{"formula": "Au₃In₂ intermetallic", "sg": "P3̄m1", "case": "biaxially strained by -0.8% in the (101̄0) plane", "xc": "TM", "DOS near EF (about ±0.2 eV) [states/eV per atom]": 0.276}